Relaxed structures from a DFT study of CH3NH2 adsorbed on Al/Cu-terminated θ-CuAl2(101)

They can include metastable forms and reference structures, such as a clean host or a free molecule. Learned potentials proposed many of the starting structures, and made any amorphous part.

A slab (Al48CCu24H5N), relaxed in rev-vdW-DF2 with the first 30 atoms held:
79
Lattice="12.0884 0 0 -3.0221 11.6434 0 0 0 22.5" pbc="T T F"
Al 3.979 2.763 6
Al 10.023 2.763 6
Al 0.957 6.644 6
Al 7.001 6.644 6
Al -2.065 10.525 6
Al 3.979 10.525 6
Cu 0 1.254 6.348
Cu 6.044 1.254 6.348
Cu 3.022 5.135 6.348
Cu 9.066 5.135 6.348
Cu 0 9.016 6.348
Cu 6.044 9.016 6.348
Al 0.957 3.626 6.696
Al 7.001 3.626 6.696
Al 3.979 7.507 6.696
Al 10.023 7.507 6.696
Al 0.957 11.388 6.696
Al 7.001 11.388 6.696
Al 2.065 1.235 7.896
Al 8.11 1.235 7.896
Al -0.957 5.116 7.896
Al 5.088 5.116 7.896
Al 2.065 8.997 7.896
Al 8.11 8.997 7.896
Cu 3.022 3.607 8.244
Cu 9.066 3.607 8.244
Cu 0 7.488 8.244
Cu 6.044 7.488 8.244
Cu 3.022 11.369 8.244
Cu 9.066 11.369 8.244
Al 5.063 2.077 8.583
Al 11.119 2.085 8.59
Al 2.055 5.954 8.608
Al 8.091 5.967 8.589
Al -0.975 9.845 8.591
Al 5.076 9.85 8.592
Al 7.012 3.558 9.726
Al 3.979 7.471 9.74
Al 0.971 3.564 9.762
Al 10.035 7.451 9.762
Al 0.963 11.332 9.755
Al 7.019 11.329 9.766
Cu 3.009 2.042 10.146
Cu 9.059 2.039 10.147
Cu 2.998 9.815 10.13
Cu 9.055 9.802 10.15
Cu 0.002 5.929 10.155
Cu 6.026 5.944 10.169
Al 0.967 0.49 10.511
Al 7.003 0.501 10.503
Al 3.974 4.391 10.527
Al 10.074 4.354 10.5
Al 0.967 8.261 10.503
Al 7.01 8.273 10.492
Al 5.039 1.993 11.645
Al 8.11 5.853 11.577
Al 5.021 9.775 11.632
Al 11.101 1.998 11.653
Al 2.073 5.907 11.69
Al -1.006 9.749 11.658
Cu 3.044 0.419 12.036
Cu 9.089 0.426 12.034
Cu 0.051 4.321 12.044
Cu 6.068 4.293 11.971
Cu 3.038 8.207 12.015
Cu 9.068 8.176 12.051
Al 1.68 2.521 12.341
Al 7.706 2.521 12.327
Al -1.336 6.416 12.341
Al 4.838 6.58 12.334
Al 1.667 10.277 12.344
Al 7.708 10.275 12.345
H 6.684 7.568 13.796
N 5.779 7.15 14.088
H 5.22 7.928 14.463
H 6.606 5.307 14.706
C 6.007 6.12 15.138
H 5.039 5.71 15.452
H 6.529 6.545 16.005

A slab (Al48CCu24H5N), relaxed in rev-vdW-DF2 with the first 30 atoms held:
79
Lattice="12.0884 0 0 -3.0221 11.6434 0 0 0 22.5" pbc="T T F"
Al 3.979 2.763 6
Al 10.023 2.763 6
Al 0.957 6.644 6
Al 7.001 6.644 6
Al -2.065 10.525 6
Al 3.979 10.525 6
Cu 0 1.254 6.348
Cu 6.044 1.254 6.348
Cu 3.022 5.135 6.348
Cu 9.066 5.135 6.348
Cu 0 9.016 6.348
Cu 6.044 9.016 6.348
Al 0.957 3.626 6.696
Al 7.001 3.626 6.696
Al 3.979 7.507 6.696
Al 10.023 7.507 6.696
Al 0.957 11.388 6.696
Al 7.001 11.388 6.696
Al 2.065 1.235 7.896
Al 8.11 1.235 7.896
Al -0.957 5.116 7.896
Al 5.088 5.116 7.896
Al 2.065 8.997 7.896
Al 8.11 8.997 7.896
Cu 3.022 3.607 8.244
Cu 9.066 3.607 8.244
Cu 0 7.488 8.244
Cu 6.044 7.488 8.244
Cu 3.022 11.369 8.244
Cu 9.066 11.369 8.244
Al 5.074 2.083 8.591
Al 11.106 2.077 8.582
Al 2.045 5.966 8.588
Al 8.096 5.952 8.607
Al 5.067 9.845 8.59
Al -0.966 9.852 8.593
Al 0.969 3.556 9.723
Al 10.017 7.474 9.726
Al 7.015 3.563 9.762
Al 3.99 7.451 9.761
Al 0.977 11.328 9.77
Al 7.007 11.332 9.755
Cu 3.014 2.036 10.149
Cu 9.053 2.043 10.147
Cu 9.042 9.816 10.129
Cu -0.023 5.944 10.172
Cu 6.044 5.928 10.154
Cu 3.01 9.802 10.151
Al 0.96 0.497 10.505
Al 7.009 0.491 10.512
Al 4.034 4.349 10.497
Al 10.019 4.392 10.53
Al 0.966 8.27 10.491
Al 7.009 8.263 10.502
Al 11.082 1.99 11.644
Al 2.071 5.849 11.565
Al -1.025 9.764 11.639
Al 5.054 1.997 11.657
Al 8.112 5.909 11.688
Al 5.036 9.75 11.657
Cu 3.044 0.421 12.037
Cu 9.085 0.42 12.035
Cu 0.03 4.285 11.966
Cu 6.095 4.32 12.044
Cu 3.025 8.174 12.05
Cu 9.074 8.209 12.01
Al 1.664 2.517 12.331
Al 7.721 2.52 12.342
Al 4.709 6.416 12.339
Al -1.216 6.601 12.319
Al 7.708 10.28 12.344
Al 1.655 10.262 12.352
H 0.633 7.52 13.795
N -0.203 6.976 14.084
H 0.164 6.078 14.428
H -1.316 8.639 14.758
C -0.932 7.694 15.163
H -1.786 7.085 15.485
H -0.274 7.897 16.019

A slab (Al48CCu24H5N), relaxed in rev-vdW-DF2 with the first 30 atoms held:
79
Lattice="12.0884 0 0 -3.0221 11.6434 0 0 0 22.5" pbc="T T F"
Al 3.979 2.763 6
Al 10.023 2.763 6
Al 0.957 6.644 6
Al 7.001 6.644 6
Al -2.065 10.525 6
Al 3.979 10.525 6
Cu 0 1.254 6.348
Cu 6.044 1.254 6.348
Cu 3.022 5.135 6.348
Cu 9.066 5.135 6.348
Cu 0 9.016 6.348
Cu 6.044 9.016 6.348
Al 0.957 3.626 6.696
Al 7.001 3.626 6.696
Al 3.979 7.507 6.696
Al 10.023 7.507 6.696
Al 0.957 11.388 6.696
Al 7.001 11.388 6.696
Al 2.065 1.235 7.896
Al 8.11 1.235 7.896
Al -0.957 5.116 7.896
Al 5.088 5.116 7.896
Al 2.065 8.997 7.896
Al 8.11 8.997 7.896
Cu 3.022 3.607 8.244
Cu 9.066 3.607 8.244
Cu 0 7.488 8.244
Cu 6.044 7.488 8.244
Cu 3.022 11.369 8.244
Cu 9.066 11.369 8.244
Al 5.078 2.089 8.593
Al 11.112 2.083 8.59
Al 2.04 5.958 8.582
Al 8.096 5.965 8.591
Al -0.97 9.833 8.607
Al 5.067 9.847 8.588
Al 3.991 7.437 9.723
Al 0.951 11.356 9.726
Al 0.962 3.569 9.755
Al 7.021 3.565 9.77
Al 10.037 7.444 9.762
Al 7.012 11.332 9.761
Cu 2.998 2.054 10.129
Cu -0.014 5.924 10.147
Cu 6.036 5.918 10.149
Cu 9.054 2.039 10.151
Cu 2.999 9.825 10.172
Cu 9.066 9.81 10.154
Al 0.964 0.5 10.502
Al 7.01 0.508 10.491
Al 3.983 4.378 10.505
Al 10.031 4.372 10.512
Al 7.056 8.23 10.498
Al 0.953 8.273 10.53
Al 5.019 2.002 11.639
Al 2.016 5.871 11.644
Al 5.093 9.73 11.565
Al 11.08 1.988 11.657
Al 8.076 5.878 11.657
Al -0.954 9.79 11.688
Cu 3.029 0.447 12.01
Cu 9.069 0.412 12.05
Cu 0.019 4.301 12.035
Cu 6.066 4.302 12.037
Cu 3.052 8.166 11.966
Cu 9.117 8.201 12.044
Al 1.664 2.518 12.344
Al -1.345 6.401 12.342
Al 4.686 6.398 12.331
Al 7.731 10.297 12.339
Al 1.804 10.479 12.32
Al 7.699 2.499 12.352
H 3.653 11.399 13.794
N 2.817 10.855 14.084
H 3.185 9.958 14.43
H 4.725 0.875 14.755
C 2.09 11.576 15.163
H 1.238 10.967 15.49
H 5.772 0.141 16.016

A slab (Al48CCu24H5N), relaxed in rev-vdW-DF2 with the first 30 atoms held:
79
Lattice="12.0884 0 0 -3.0221 11.6434 0 0 0 22.5" pbc="T T F"
Al 3.979 2.763 6
Al 10.023 2.763 6
Al 0.957 6.644 6
Al 7.001 6.644 6
Al -2.065 10.525 6
Al 3.979 10.525 6
Cu 0 1.254 6.348
Cu 6.044 1.254 6.348
Cu 3.022 5.135 6.348
Cu 9.066 5.135 6.348
Cu 0 9.016 6.348
Cu 6.044 9.016 6.348
Al 0.957 3.626 6.696
Al 7.001 3.626 6.696
Al 3.979 7.507 6.696
Al 10.023 7.507 6.696
Al 0.957 11.388 6.696
Al 7.001 11.388 6.696
Al 2.065 1.235 7.896
Al 8.11 1.235 7.896
Al -0.957 5.116 7.896
Al 5.088 5.116 7.896
Al 2.065 8.997 7.896
Al 8.11 8.997 7.896
Cu 3.022 3.607 8.244
Cu 9.066 3.607 8.244
Cu 0 7.488 8.244
Cu 6.044 7.488 8.244
Cu 3.022 11.369 8.244
Cu 9.066 11.369 8.244
Al 5.077 2.073 8.609
Al 11.113 2.085 8.589
Al 2.047 5.963 8.591
Al 8.098 5.969 8.592
Al -0.969 9.847 8.59
Al 5.063 9.839 8.583
Al 7.001 3.59 9.74
Al 7.012 11.32 9.726
Al 0.969 3.57 9.763
Al 10.041 7.447 9.766
Al 3.986 7.45 9.755
Al 0.971 11.326 9.762
Cu 6.019 5.934 10.13
Cu 3.009 9.804 10.146
Cu 9.059 9.801 10.147
Cu 3.024 2.048 10.155
Cu 9.047 2.063 10.17
Cu -0.011 5.921 10.15
Al 1.007 0.473 10.5
Al 6.995 0.51 10.527
Al 3.989 4.38 10.503
Al 10.032 4.391 10.492
Al 0.967 8.253 10.511
Al 7.003 8.263 10.502
Al 11.131 1.972 11.578
Al 8.043 5.893 11.633
Al 5.039 9.755 11.645
Al 5.095 2.026 11.69
Al 2.015 5.869 11.658
Al -0.988 9.761 11.653
Cu 3.073 0.44 12.044
Cu 9.09 0.411 11.971
Cu 6.059 4.325 12.014
Cu 3.044 8.181 12.036
Cu 9.09 8.189 12.034
Cu 0.001 4.295 12.052
Al 1.686 2.535 12.341
Al 7.858 2.698 12.335
Al -1.359 6.393 12.346
Al 4.689 6.395 12.344
Al 1.681 10.284 12.341
Al 7.706 10.283 12.326
H 9.699 3.688 13.801
N 8.797 3.264 14.091
H 8.235 4.037 14.472
H 9.63 1.42 14.698
C 9.034 2.232 15.136
H 8.069 1.82 15.458
H 9.564 2.654 16

A slab (Al48CCu24H5N), relaxed in rev-vdW-DF2 with the first 30 atoms held:
79
Lattice="12.0884 0 0 -3.0221 11.6434 0 0 0 22.5" pbc="T T F"
Al 3.979 2.763 6
Al 10.023 2.763 6
Al 0.957 6.644 6
Al 7.001 6.644 6
Al -2.065 10.525 6
Al 3.979 10.525 6
Cu 0 1.254 6.348
Cu 6.044 1.254 6.348
Cu 3.022 5.135 6.348
Cu 9.066 5.135 6.348
Cu 0 9.016 6.348
Cu 6.044 9.016 6.348
Al 0.957 3.626 6.696
Al 7.001 3.626 6.696
Al 3.979 7.507 6.696
Al 10.023 7.507 6.696
Al 0.957 11.388 6.696
Al 7.001 11.388 6.696
Al 2.065 1.235 7.896
Al 8.11 1.235 7.896
Al -0.957 5.116 7.896
Al 5.088 5.116 7.896
Al 2.065 8.997 7.896
Al 8.11 8.997 7.896
Cu 3.022 3.607 8.244
Cu 9.066 3.607 8.244
Cu 0 7.488 8.244
Cu 6.044 7.488 8.244
Cu 3.022 11.369 8.244
Cu 9.066 11.369 8.244
Al 5.075 2.085 8.59
Al 11.107 2.077 8.582
Al 2.047 5.967 8.589
Al 8.099 5.954 8.608
Al 5.069 9.845 8.591
Al -0.968 9.85 8.592
Al 0.968 3.557 9.725
Al 10.022 7.472 9.738
Al 7.015 3.564 9.762
Al 3.991 7.451 9.763
Al 0.975 11.329 9.766
Al 7.007 11.332 9.755
Cu 3.015 2.038 10.147
Cu 9.053 2.042 10.146
Cu 9.042 9.816 10.129
Cu -0.019 5.943 10.169
Cu 6.046 5.929 10.155
Cu 3.01 9.802 10.15
Al 0.959 0.501 10.502
Al 7.011 0.49 10.511
Al 4.03 4.354 10.5
Al 10.018 4.391 10.527
Al 0.966 8.273 10.492
Al 7.01 8.261 10.503
Al 11.083 1.993 11.645
Al 2.066 5.853 11.577
Al -1.024 9.774 11.633
Al 5.056 1.999 11.653
Al 8.117 5.908 11.69
Al 5.037 9.75 11.658
Cu 3.045 0.426 12.034
Cu 9.088 0.419 12.036
Cu 0.024 4.292 11.97
Cu 6.095 4.321 12.044
Cu 9.08 8.207 12.014
Cu 3.023 8.176 12.052
Al 1.662 2.521 12.326
Al 7.725 2.522 12.341
Al 4.708 6.417 12.341
Al -1.208 6.582 12.33
Al 1.663 10.274 12.346
Al 7.711 10.277 12.344
H 0.643 7.542 13.806
N -0.27 7.138 14.09
H -0.819 7.924 14.463
H 0.52 5.278 14.706
C -0.066 6.101 15.137
H -1.043 5.707 15.446
H 0.46 6.514 16.009
